mBEEF gives the neutral indium vacancy in tetragonal In2Se5 (indium selenide) (I4/m) (supercell of 28 atoms, under indium-rich conditions) (remark: doubtful: it includes the strain energy of another functional's geometry) a ΔE_f of 3.98 eV.

PBEsol predicts that the (0 1 0) facet of orthorhombic ScNb2B4 (scandium niobium boride) (Immm) (8.4 Å thick film) has a surface formation energy of 3.98 J/m^2.

revTPSS predicts that bromine replacing selenium (site 2 of 4) in monoclinic Ti3Te2Se2 (Pm) (dopant: Br, 25%) has a density of states within about 0.4 eV of the Fermi energy of 0.699 states/eV per atom.

r²SCAN predicts that the (0001) facet of rhombohedral Ta-Mo compound Ta3Mo4 (R-3m) (19.5 Å thick film) has a density of states within about 0.2 eV of the Fermi energy of 0.679 states/eV per atom.